{"formula": "nickel monoaluminide", "sg": "No. 221", "case": "randomly distributed Sb_Al substitutional defects, 2.8 defects per 100 lattice sites, i.e. 6% of the Al sublattice", "xc": "GGA-PBEsol", "root-mean-square displacement of the atoms from their lattice sites [Å]": 0.05, "largest principal strain against the perfect crystal at equal volume (in any cell, uncertain by up to 2 points) [%]": 0.2}
{"formula": "beta-silicon nitride", "case": "defect pair of C incorporated on the N sublattice and B incorporated on the Si sublattice, N sublattice position coordinated by 3 Si atoms, mean separation 1.73 Å, total spin magnetization 1 μB (charge state +1), 0 μB (charge state 0)", "xc": "HSE", "transition level above valence band (+1/0) [eV]": 1.16, "transition level below conduction band (+1/0) [eV]": 4.61}
{"formula": "interstitial H near the interface of nitrided SiO2 on Si0.75Ge0.25(110) strained to Si", "case": "depth of 5.1 Å in amorphous SiO2 from interface 2, 1 O neighbor(s) in charge state +1, 1 Si neighbor(s) in charge state -1", "xc": "HISS", "remark": "one site in one model; one charge is only metastable; its depth differs with its charge; the same calculation in HSE06 missed its lab check", "transition level above valence band of Si0.75Ge0.25 (+1/0) [eV]": 1.61, "transition level above valence band of Si0.75Ge0.25 (0/-1) [eV]": -0.17}
{"formula": "Al(CH3)2Cl(ads) → Al(CH3)2(ads) + Cl(ads) on Al-terminated Al3Ti(110) at an Cl precoverage of 10.0 nm⁻²", "case": "slab area 1.4 × 10⁻¹⁴ cm² per cell", "xc": "r2SCAN+rVV10//rev-vdW-DF2", "remark": "the same calculation in rev-vdW-DF2 missed its lab check on clean surfaces' barriers; the surface itself rearranges; counts from the reactant's rearranged layer; may include a further rebuilding of the surface; the clean surface's value is doubtful", "energy of the transition state less that on the clean surface, both relative to the gas [eV]": 3.84}
{"formula": "Si-N bond breaking by H2O in the water-solvated SiF3-NHCH3 cluster model of SiCN", "case": "associative mechanism, in pure water, 3 extra water molecules treated explicitly", "xc": "ωB97M-V/C-PCM//B3LYP-D4", "remark": "this method missed its lab check; the change with temperature is unreliable; ωB97M-V's Si-N barriers are far below those from measured etch rates", "log10 of the Eyring rate per bond in s⁻¹ (80 °C, in pure water)": 6.0, "log10 of the Eyring rate per bond in s⁻¹ (160 °C, in pure water)": 6.6}
{"formula": "pristine (0001) surface of hexagonal La2O3", "case": "ordered monolayer of the alcohol C8H18O (R-OH → RO* + H*, R = octyl, H* on a surface anion), areal density 4.99 nm⁻², 2-molecule supercell", "xc": "rev-vdW-DF2", "remark": "this kind of calculation missed its lab check; such changes were mostly too negative; includes a rearrangement of the surface", "change in work function on coating (the step in the vacuum level, with no band bending) [eV]": -0.98}
{"formula": "monoclinic HfO2", "sg": "P21/c", "case": "Sc on Hf's site next to a vacancy of O, on the O site with 3 Hf neighbours at a mean 2.08 Å, net spin 0 μB at charge +1 and 1 μB at charge 0, in a metastable form at charge 0", "xc": "DD-r2SCAN", "remark": "the host also self-traps holes; such barriers missed their lab check, and real ones can be far lower", "classical capture barrier from the configuration-coordinate curves (hole capture at charge 0) [eV]": 2.35, "Marcus capture barrier (hole capture at charge 0) [eV]": 1.93}
{"formula": "a-Nb2O5", "case": "reaction Nb-O + NH3 → Nb-NH2 + H-O of one molecule with one Nb-O bond, local geometry of one bond selected for a low transition state: length 3.39 Å, Nb–O–Nb angles involving it 113° and 134°, 5 O nearest neighbours at the attacked Nb, 2 Nb at the leaving O", "xc": "PBE0-D3(BJ) on r2SCAN+rVV10 geometries", "remark": "a learned potential made the glass; the attacked bond doesn't fully break", "calculated gap of the cell at Γ (at the transition state) [eV]": 4.17, "calculated gap of the cell at Γ (in the product) [eV]": 4.78}
{"formula": "reaction HI* + O* → OH* + I* on Si/Ti-terminated Ti5Si3(0001)", "xc": "harmonic transition-state theory on r2SCAN+rVV10//rev-vdW-DF2", "remark": "the same calculation in rev-vdW-DF2 missed its lab check on barriers; run without spin, with rev-vdW-DF2's change with spin added; the program warned about an electronic state; the barrier may be far too high, as the path may not begin at the reactant's lowest pose", "log10 of the backward rate constant in s⁻¹ (300 °C, per site at unit coverages)": -1.6}
{"formula": "rutile titanium dioxide", "case": "defect pair of F incorporated on the O sublattice and F incorporated on the O sublattice, charge +1, spin 1/2, about C1 symmetry, nucleus: O with 3 Ti at 1.86 to 2.04 Å, 2.04 Å from the atom with the most spin", "xc": "HSE", "remark": "this charge is never the stable one", "isotropic ¹⁷O hyperfine coupling a [MHz]": 5.59, "axial ¹⁷O hyperfine coupling b (A∥ = a + 2b) [MHz]": -2.45, "net spin on the atom (in its Voronoi cell) [electrons]": 0.015, "net s spin on the atom (in its PAW sphere) [electrons]": -0.001, "net p spin on the atom (in its PAW sphere) [electrons]": -0.007}
{"formula": "α-cristobalite SiO2(101) with OSiMe3 and OH coverages of 2.4 and 2.4 nm⁻²", "case": "Cl atom (in Cl2Si; bonded to Si; one of 2 alike) of reacted SiCl2 (turned into CH3Cl2Si (with CH3 from the slab, on Si)), θ = 0.61 nm⁻²", "xc": "PBEsol ΔSCF on r2SCAN+rVV10 geometries", "remark": "its lab check passed, but had no case like this; one of several forms of this termination; other products may be lower", "core-level Cl 2p3/2 binding energy (from the vacuum level of the adsorbate-free surface, calibrated to one measured line) [eV]": 204.25}
{"formula": "As-substituted Si site at the coincidence heterointerface of Si-terminated CoSi2(111) with body-centered cubic Ta(110)", "case": "1 solute per 1.22 nm², 5:8 surface unit cell match, twist angle 24.7°, Ta strain 0.5% and -1.5%", "xc": "r²SCAN", "remark": "this method missed its lab check; an idealized interface, with no sites tried inside the Ta; the conductor would break within itself first", "Rice-Wang change in the work of separation per solute atom (negative if embrittling) (solute on the Ta fracture surface) [eV]": -1.28, "change in the work of separation per area (solute on the Ta fracture surface) [J/m²]": -0.17}
{"formula": "theta-aluminum oxide", "case": "defect pair of Si incorporated on the Al sublattice and N incorporated on the O sublattice, defect charge 0, O site with coordination number 4, local symmetry Cs", "xc": "PBEsol at r2SCAN's lattice", "bond length N-Si (at the defect) [Å]": 1.679}
{"formula": "gas-phase dissociative ionization e⁻ + Rh(iPr-amd)(C2H4) → Rh(iPr-amd) + C2H4⁺ + 2 e⁻", "case": "iPr-amd: N,N'-diisopropylacetamidinato", "xc": "PBE0-D3(BJ)//ωB97X-D3(BJ)", "remark": "not checked against measurements; a ground state's spin is unsure", "thermochemical threshold energy at 0 K [eV]": 12.22}
{"formula": "amorphous multicomponent oxide with In, Ga and Zn cations in a mole ratio of 2:1:1", "case": "O atom (bonded to 2 In, 1 Ga and 1 Zn; 2.74 Å from the defect) at interstitial H (charge -1; as a hydroxyl; nearest metals Ga at 2.2 Å, Zn at 2.3 Å, In at 2.4 Å, In at 3.0 Å and In at 3.0 Å)", "xc": "HSE06 on r2SCAN geometries", "remark": "such values missed their lab check; a learned potential made the glass; it may ionize in a larger cell; metals trap two of the electrons, and in HSE06 such forms are almost never as stable as charge +1", "quadrupole coupling C_Q of ¹⁷O [MHz]": -3.59}
{"formula": "bare Ge(100), with buckled dimers (p(2×2))", "case": "reaction NH3 → NH2* + H* (dissociative adsorption), 1.28 nm² cell", "xc": "r2SCAN+rVV10", "remark": "this method missed its lab check on barriers", "activation barrier (from the adsorbed state) [eV]": 1.26, "transition-state energy (relative to the separated reactants) [eV]": 0.04, "reverse barrier [eV]": 0.87}
{"formula": "the reaction H2O* + O* → 2 OH* on Al/Rh-terminated RhAl(110) precovered with 8.9 O per nm²", "case": "1.01 nm² cell", "xc": "harmonic transition-state theory on RPBE//rev-vdW-DF2", "remark": "the surface itself rearranges; the layer rearranges into a higher form than its reference, and a lower one may exist; may include a further rebuilding of the surface", "log10 of the forward rate constant in s⁻¹ (200 °C, per site at unit coverages)": 11.7, "log10 of the forward rate constant in s⁻¹ (300 °C, per site at unit coverages)": 11.9, "log10 of the forward rate constant in s⁻¹ (400 °C, per site at unit coverages)": 12.1, "log10 of the backward rate constant in s⁻¹ (300 °C, per site at unit coverages)": 3.6}
{"formula": "amorphous ternary oxide containing gallium and zinc in a mole ratio of 2 to 1", "case": "O atom (bonded to 2 Ga and 2 Zn; to 1 Ga and 2 Zn without the defect; 3.72 Å from the defect) at interstitial H (charge +1; as a hydroxyl; nearest metals Ga at 2.3 Å, Zn at 2.4 Å, Ga at 2.5 Å, Ga at 2.5 Å and Zn at 2.6 Å)", "xc": "HSE06 on r2SCAN geometries", "remark": "such values missed their lab check; a learned potential made the glass", "quadrupole coupling C_Q of ¹⁷O [MHz]": -3.58}
{"formula": "gaseous SeMePh", "case": "name: methyl(phenyl)selenium", "xc": "G0W0@ωB97X-D3(BJ)//ωB97X-D3(BJ)", "binding energy of occupied level 1 (counted from the highest, with levels of like energy grouped) [eV]": 7.8, "binding energy of occupied level 2 (counted from the highest, with levels of like energy grouped) [eV]": 9.3, "binding energy of occupied level 3 (counted from the highest, with levels of like energy grouped) [eV]": 10.0, "binding energy of occupied level 4 (counted from the highest, with levels of like energy grouped) [eV]": 11.0, "binding energy of occupied level 5 (counted from the highest, with levels of like energy grouped) [eV]": 12.0, "binding energy of occupied level 6 (counted from the highest, with levels of like energy grouped) [eV]": 12.4}
{"formula": "amorphous multicomponent oxide with In, Ga and Zn cations in a mole ratio of 1:2:1", "case": "H atom (neighbours Ga at 1.59 Å (which has 3 O), Zn at 1.78 Å (3 O); nearest O at 2.15 and 2.53 Å) at an O vacancy with one H 3.4 Å away (charge 0; as H on metal; the missing O was bonded to 1 In, 2 Ga and 1 Zn; the metals nearest to the vacant site are In at 1.8 Å, Zn at 2.0 Å, Ga at 2.5 Å, Ga at 3.2 Å and Ga at 3.3 Å)", "xc": "HSE06 on r2SCAN geometries", "remark": "a learned potential made the glass; this form is never the stable one in HSE06", "net s spin on the atom (in its PAW sphere) [electrons]": -0.001}
{"formula": "a free-standing (111) film of 6 cation layers cut from monoclinic (P21/c) ZrO2", "case": "bare, doped with 1 Sr for Zr and 1 O vacancy per 49 Å² cell, dopants in the second cation layer", "xc": "LDA on r2SCAN+rVV10 geometries", "remark": "not checked against measurements; includes a lasting rearrangement of the host", "solution energy (taking up rock-salt SrO and giving off monoclinic ZrO2) [eV per Sr]": 0.285, "change on doping in the vacuum-level step (face near the dopants minus far face) [eV]": -0.47}
{"formula": "amorphous multicomponent oxide with In, Ga and Zn cations in a mole ratio of 1:3:2", "case": "O atom (bonded to 1 In, 1 Ga and 1 Zn at 1.83 to 2.06 Å), undefected host, quenched structure no. 6", "xc": "r²SCAN", "remark": "such values missed their lab check; a learned potential made the glass", "quadrupole coupling C_Q of ¹⁷O [MHz]": 5.99, "field-gradient asymmetry η": 0.51}
{"formula": "zinc selenide", "case": "B incorporated on the Se sublattice, q = -1, S = 2/2, without phonon–carrier scattering, n_def = 1×10²⁰ cm⁻³", "xc": "HSE06 (partly with r2SCAN force constants) + T-matrix and Boltzmann transport", "remark": "the same calculation in r2SCAN missed its lab check on dopants that give free carriers; the defect's scattering is probably a little low; leaves out scattering by the defect's spin or reorientation; from a small supercell, whose images affect the defect strongly", "reduction of the lattice thermal conductivity at 300 K [%]": 23, "added thermal resistivity at 300 K [m K/kW]": 17}
{"formula": "interstitial Cl in amorphous In-Ga-Zn oxide (In:Ga:Zn = 2:1:2)", "xc": "DD-PBE0", "remark": "a learned potential made the glass; not checked against measurements; a lower hop is often missed; one hop doesn't show how mobile it is", "standard deviation over sites of the lowest single-hop barrier (charge -1, Cl moves to another place) [eV]": 0.38}
{"formula": "rhombohedral BTO", "sg": "No. 160", "case": "Zn incorporated on the Ba sublattice", "xc": "DD-RSH-CAM", "remark": "this charge state isn't settled", "distance from the Zn atom to its nearest neighbour, O (charge 0) [Å]": 2.02, "displacement of the Zn atom from the lattice site (charge 0) [Å]": 1.15, "distance from the Zn atom to its nearest neighbour, O (charge -2) [Å]": 2.83, "displacement of the Zn atom from the lattice site (charge -2) [Å]": 0.07}
{"formula": "amorphous ternary oxide containing indium and gallium in a mole ratio of 1 to 2", "case": "O atom (bonded to 1 In and 2 Ga; 2.84 Å from the defect) at an O vacancy (charge +2; the missing O was bonded to 2 In and 1 Ga; nearest metals Ga at 2.1 Å, In at 2.2 Å, In at 2.4 Å, Ga at 2.9 Å and Ga at 3.4 Å)", "xc": "LAK on r2SCAN geometries", "remark": "such values missed their lab check; a learned potential made the glass", "quadrupole coupling C_Q of ¹⁷O [MHz]": 4.34}
{"formula": "V_O + Cl near the interface of a-HfO2 on a-SiO2", "case": "2.7 Å into the a-HfO2 from interface 1", "xc": "HSE", "remark": "one site in one model; includes a wider rearrangement of the stack; a lower structure may be missing; not checked against measurements", "binding energy (positive if bound) relative to a free Cl atom (charge +2 before and after) [eV]": -0.34, "binding energy (positive if bound) relative to a free Cl atom (Fermi level at the VBM of amorphous HfO2) [eV]": 0.70, "binding energy (positive if bound) relative to a free Cl atom (Fermi level at mid-gap of amorphous HfO2) [eV]": 1.91}
{"formula": "Mg/Mo co-substituted Pca2₁ ZrO2 (Mg on 3.12% of cation sites, Mo on 3.12% of cation sites)", "case": "all stresses relaxed to zero, one SQS model Zr30MgMoO64, homogeneous (not domain-wall) switching with polar and spacer layers swapped", "xc": "r2SCAN+rVV10", "remark": "not checked against measurements", "energy of the reversed state relative to the start, with the dopants left in place [meV per formula unit]": -1.6, "spontaneous polarization (half the charge switched along c) [μC/cm²]": 52.4}
{"formula": "Ir(111) with a quarter monolayer of O adsorbed at fcc hollows in a (2×2) pattern", "case": "Cl atom (bonded to Si, and to Ir of the surface) of intact adsorbed SiMeCl3, θ = 0.98 nm⁻²", "xc": "PBEsol ΔSCF on r2SCAN+rVV10 geometries", "remark": "its lab check passed, but had no case like this; at best metastable, as a reacted form is lower", "core-level Cl 2p3/2 binding energy (from the Fermi level, calibrated to one measured line) [eV]": 199.51}
{"formula": "bare (110)-oriented tantalum surface", "case": "ordered monolayer of the thiol C6H5F9S (R-SH → RS* + ½ H2, R = 1H,1H,2H,2H-perfluorohexyl)", "xc": "r2SCAN+rVV10 on rev-vdW-DF2 geometries", "remark": "this kind of calculation missed its lab check", "packing density with the lowest energy per molecule (out of 2.61, 3.26 and 3.72) [molecules/nm²]": 3.26}
{"formula": "copper", "sg": "No. 225", "case": "atomic bromine adsorbed on the (100) surface, unreconstructed, with the step along [011], on the vicinal (9 -1 1) surface with terraces 11.4 Å wide, one Br per 7.6 Å of step, with Br at the step, bonded to 2 Cu of the terrace, 2 Cu of the step's foot and 1 Cu of the step's edge", "xc": "GGA-PBEsol", "remark": "not checked against measurements; on a coarse k-mesh; may be a saddle", "energy above its best site at the step [eV]": 0.22}
{"formula": "amorphous ternary oxide containing indium and gallium in a mole ratio of 1 to 1", "case": "Ga atom (bonded to 4 O at 1.82 to 1.94 Å), undefected host, quenched structure no. 8", "xc": "HSE06 on r2SCAN geometries", "remark": "such values missed their lab check; a learned potential made the glass", "quadrupole coupling C_Q of ⁷¹Ga [MHz]": -15.7}